Q: What does rev-vdW-DF2 give for the band of the symmetric C-H stretch of CH2 bonded to two C (one mode per cell) at the reacting site after the step O-H* + Ru(EtCp)(dmpd) → O-Ru(EtCp)* + Hdmpd (dmpd = 2,4-dimethylpentadienyl) on hydroxyl-terminated monoclinic HfO$_2$($\bar{1}$11) with 2.3 terminal and 2.3 bridged OH per nm² (cell area 1.3 nm²) (remark: such values missed their lab check in r2SCAN+rVV10; the product may have lower forms)?
A: The harmonic wavenumber is 2909 cm-1.

Q: What does r²SCAN+rVV10 give for the band of the rock of NH2 bonded to Hf and N (mixed with the twist of NH2 bonded to Hf and N; one mode per cell) at the reacting site after the step N-HfCl3* + N2H4 → N-HfCl2(NHNH2)* + HCl (earlier: HfCl4 binds at N-H and loses Cl as HCl) on β-Si$_3$N$_4$(0001) with NH$_2$ and NH coverages of 6.0 and 6.0 nm⁻² (cell area 1.5 nm²) (remark: such values missed their lab check in r2SCAN+rVV10; the product may have lower forms; less sure, as it couples to atoms that were held)?
A: The harmonic wavenumber is 571 cm-1 and the harmonic wavenumber with D in place of H is 424 cm-1.